Computed values

r2SCAN+rVV10 run on (011) Cs₂Hg₂I₄Br₂·H₂O surface [Pc, No. 7] (remark: perhaps lowered by a distortion) finished: specific surface energy = 0.19 J m-2
r2SCAN meta-GGA run on Ni₉Te₈ [P6̄m2, No. 187] finished: net magnetic moment μ = 0.00 μB/atom
a learned potential, on slabs that it relaxed and DFT didn't run on 2H-CuInO₂ finished: average surface energy of the equilibrium crystal shape from slabs relaxed with a machine-learned potential rather than DFT = 1.18 J m-2, fractional contribution of the dominant facet family to the Wulff surface area, using MLFF-relaxed rather than DFT-relaxed slabs = 63 %, flatness of the Wulff polyhedron based on surface slabs relaxed only with a machine-learned force field = 1, elongation of the Wulff construction from slabs optimized with a machine learning interatomic potential but not with DFT = 1.83, sphericity of the equilibrium crystal shape from slabs relaxed with a machine-learning potential rather than DFT = 0.90
HSE06 hybrid DFT run on AlAs₄LiSi₂ [Pmn2₁, No. 31] finished: calculated bandgap energy = 1.12 eV
r2SCAN0 run on Ba7Ca8ZnO16 [Pmn21] finished: volume = 17.3 Å^3/atom
r2SCAN+rVV10 run on (111) Cu₃Te₄Ti surface [P4̄3m, No. 215] finished: specific surface energy = 0.62 J m-2
HSE06 hybrid DFT run on Li2PbCd13Se16 [I-42m] finished: calculated bandgap energy = 0.84 eV
r2SCAN meta-GGA run on Pd2GaSn3 [I-42d], (110) surface finished: specific surface energy = 0.71 J m-2
r2SCAN meta-GGA run on (110) Gd₃NO₅Si surface [Cmc2₁, No. 36] finished: specific surface energy = 1.17 J m-2
HSE06 hybrid DFT run on K5(CN2)2(NH2) [Pccn] finished: calculated bandgap energy = 4.41 eV
r2SCAN, over all directions run on AlLi₅Te₄ [Pmmn, No. 59] finished: CBM effective mass = 0.65 m0
r2SCAN+rVV10 run on (001) H₂LiN surface [P4̄2₁m, No. 113] finished: semi-local DFT ionization potential (IP) = 4.92 eV, electron affinity χ from a semilocal functional = 0.90 eV
HSE06 hybrid DFT run on O₅SiSnZn [P2₁/m, No. 11] finished: calculated bandgap energy = 4.20 eV
r2SCAN meta-GGA run on CsO₆TaTe [Imma, No. 74] finished: calculated bandgap energy = 3.05 eV
r2SCAN+rVV10 run on Rb2SrB3CN2 [C2] finished: net magnetic moment μ = 0.00 μB/atom
r2SCAN+rVV10 run on O₂Po [Fm3̄m, No. 225] finished: calculated direct band gap = 3.41 eV
r2SCAN meta-GGA run on (0001) InNi₂SbSn₂ surface [R3̄m, No. 166], slab: large finished: E_ads(H) from r2SCAN = 0.16 eV, r2SCAN-calculated adsorption energy E_ads for CO = -0.88 eV, E_ads(H) − E_ads(CO) (r²SCAN) = 1.04 eV
r2SCAN meta-GGA run on Ba₂HfS₅ [P2, No. 3] finished: net magnetic moment μ = 0.00 μB/atom
r2SCAN, against HSE06's band edges run on ordered ZnSe₀.₇₅S₀.₂₅ [P4̄3m, No. 215], Hᵢ finished: donor ionisation energy (EC − ED) = 0.78 eV, deepest defect level measured from the nearest band edge = 0.78 eV, acceptor ionisation energy (EA − EV) = 1.80 eV, H⁺ interstitial formation energy at the valence band edge = 0.54 eV
r2SCAN meta-GGA run on Ga₂Ge₅Ni₄ [R3̄m, No. 166] finished: calculated bandgap energy = 0.00 eV
r2SCAN meta-GGA run on GaNi₁₀V₃ [C2/m, No. 12] finished: mass per unit volume = 8.69 g/cm³, energy above the lowest-energy combination of other phases = 31 meV per atom, cohesive energy = 4.75 eV atom⁻¹, Fermi-level density of states = 0.57 per eV per atom
r2SCAN meta-GGA run on Ti12Pt2Au4C9 [C2/m], (001) surface finished: work function φ = 4.01 eV
r2SCAN+rVV10 run on (0001) AuCu₅Li₁₁NaSn₆ surface [P3m1, No. 156] finished: specific surface energy = 0.51 J m-2
r2SCAN meta-GGA run on (101̄1) B₁₂CuLiSi₂ surface [R3m, No. 160] finished: specific surface energy = 1.67 J m-2
r2SCAN meta-GGA run on (121) B₇CLu₂Mn₂ surface [Pmc2₁, No. 26] finished: specific surface energy = 2.18 J m-2
r2SCAN meta-GGA run on C₈Ca₂Ta₄Zr₃ [P3̄m1, No. 164] finished: net magnetic moment μ = 0.00 μB/atom
HSE06 hybrid DFT run on BiCoS [P213] finished: calculated bandgap energy = 0.94 eV
HSE06 hybrid DFT run on Ga₇O₁₂Rh [P1̄, No. 2] finished: net magnetic moment μ = 0.00 μB/atom
r2SCAN meta-GGA run on Bi₂N₄Sc₃Zr₃ [Pnnm, No. 58] finished: modulus of rigidity (G) = 68 GPa, Young's modulus (Y) = 175 GPa
r2SCAN meta-GGA run on Mg2ZrO4 [P4122] finished: modulus of rigidity (G) = 73 GPa, Young's modulus (Y) = 188 GPa
r2SCAN meta-GGA run on (021) SnSr₃Te₄ surface [Cmmm, No. 65] finished: specific surface energy = 0.28 J m-2
r2SCAN+rVV10 run on K₇S₁₈Sc₁₅ [R3̄, No. 148] finished: mass per unit volume = 2.49 g/cm³, cohesive energy = 4.98 eV atom⁻¹, Fermi-level density of states = 0.466 per eV per atom